Nb2Mo5 [C2/m] | r2SCAN | density of states within about 0.2 eV of the Fermi level: 0.493 states/eV per atom
HfNbPtS6 [P3m1], -4.5% biaxial strain parallel to (0001), zero out-of-plane strain | rev-vdW-DF2 | density of states within about 0.2 eV of the Fermi level: 0.269 states/eV per atom | energy relative to the unstrained cell: 54.70 meV/atom | mean in-plane stress, positive in tension: -10.39 GPa
TiRhAgAl [I-4m2] | r2SCAN-L | density of states within about 0.2 eV of the Fermi level: 0.870 states/eV per atom | mean Fermi velocity: 2.481 10⁵ m/s
V5Te4 [I4/m], at 6 GPa | PBEsol | density of states within about 0.2 eV of the Fermi level: 0.702 states/eV per atom | largest spin moment on one atom: 0.000 μB
V2AlO6 [C2/m], on the lattice of V2InO6 | optPBE-vdW | density of states within about 0.2 eV of the Fermi level: 0.347 states/eV per atom | spin polarisation near the Fermi level: 98.38 % | largest spin moment on one atom: 0.509 μB
Pt3Se4Te2 [Cm], at p = 3 GPa | LDA | density of states within about 0.2 eV of the Fermi level: 0.338 states/eV per atom
MgCd2SnO4 [Imm2], at p = 15 GPa | vdW-DF-cx | density of states within about 0.2 eV of the Fermi level: 0.127 states/eV per atom
Co4Rh [I4/m] | optPBE-vdW | density of states within about 0.2 eV of the Fermi level: 1.272 states/eV per atom | spin polarisation near the Fermi level: -66.98 % | largest spin moment on one atom: 1.739 μB
Au3Ni5 [I-4m2] | HSE06 | density of states within about 0.2 eV of the Fermi level: 0.278 states/eV per atom | spin polarisation near the Fermi level: -13.60 % | largest spin moment on one atom: 0.982 μB
AlPt [P4/mmm] | PBEsol+SOC | density of states within about 0.2 eV of the Fermi level: 0.344 states/eV per atom
Sc4Si2N [I4/mmm] | PBEsol | density of states within about 0.2 eV of the Fermi level: 0.850 states/eV per atom
Na5CuN2 [I4/mmm], at p = 4 GPa | PBEsol | density of states within about 0.2 eV of the Fermi level: 0.374 states/eV per atom
V2GaC [P63/mmc] | LDA | density of states within about 0.2 eV of the Fermi level: 0.582 states/eV per atom
Ag5Sn2 [P-1] | PBEsol | density of states within about 0.2 eV of the Fermi level: 0.315 states/eV per atom
MgNi2Al [P4/mmm] | HSE06 | density of states within about 0.2 eV of the Fermi level: 0.368 states/eV per atom | mean Fermi velocity: 6.399 10⁵ m/s
HfZrSnTe6 [P3m1], +1.6% biaxial strain parallel to (11-20), zero out-of-plane strain | r2SCAN+rVV10 | density of states within about 0.2 eV of the Fermi level: 0.196 states/eV per atom | energy relative to the unstrained cell: 2.835 meV/atom | mean in-plane stress, positive in tension: 0.913 GPa
Zr3VC3N [R3m] | r2SCAN+D3(BJ) | density of states within about 0.2 eV of the Fermi level: 0.212 states/eV per atom
MgCuZn2O4 [I-42m] | BEEF-vdW | density of states within about 0.2 eV of the Fermi level: 0.672 states/eV per atom | spin polarisation near the Fermi level: -98.29 % | largest spin moment on one atom: 0.553 μB
V2Rh2GaAl [P-6m2] | optB88-vdW | density of states within about 0.2 eV of the Fermi level: 0.595 states/eV per atom
Zr4P3O [Cmmm] | LDA | density of states within about 0.2 eV of the Fermi level: 0.499 states/eV per atom
NiAs-type aluminium arsenide, uniaxial strain ε = -2% along [0001] | HSEsol+SOC | density of states within about 0.2 eV of the Fermi level: 0.108 states/eV per atom | energy relative to the unstrained cell: 2.834 meV/atom | uniaxial stress, positive in tension: -3.037 GPa
MoTaS4 [P-6m2], uniaxial strain ε = -0.5% along [0001] | r2SCAN-L | density of states within about 0.2 eV of the Fermi level: 0.413 states/eV per atom
IrPtGe2Si2 [R-3m] | PBEsol | density of states within about 0.2 eV of the Fermi level: 0.212 states/eV per atom
Sc2ZnSb4 [P-4m2], +1.6% biaxial strain in the (001) plane | vdW-DF2 (remark: doubtful: the k-mesh, or the interpolation on it, may be too coarse) | density of states within about 0.2 eV of the Fermi level: 0.415 states/eV per atom
Ta2GaC [P63/mmc], at p = 15 GPa | optB86b-vdW | density of states within about 0.2 eV of the Fermi level: 0.347 states/eV per atom
Zr5Al2B3 [R-3m] | r2SCAN | density of states within about 0.2 eV of the Fermi level: 0.634 states/eV per atom
ZnTaNi2 [P4/mmm] | optB86b-vdW | density of states within about 0.2 eV of the Fermi level: 0.592 states/eV per atom
NbPd5Si [P4/mmm] | LDA+SOC | density of states within about 0.2 eV of the Fermi level: 0.854 states/eV per atom
SnGeTe3 [P-31m], biaxially strained by -1% in the (0001) plane | MGGAC | density of states within about 0.2 eV of the Fermi level: 0.321 states/eV per atom
TmZnAl [P63/mmc] | r2SCAN | density of states within about 0.2 eV of the Fermi level: 1.823 states/eV per atom | spin polarisation near the Fermi level: -73.24 % | largest spin moment on one atom: 1.570 μB
Al3Mo5 [Imm2] | BEEF-vdW | density of states within about 0.2 eV of the Fermi level: 0.769 states/eV per atom
CSi4 [Imm2], +1.5% biaxial strain in the (001) plane | r2SCAN (remark: doubtful: the k-mesh, or the interpolation on it, may be too coarse) | density of states within about 0.2 eV of the Fermi level: 0.037 states/eV per atom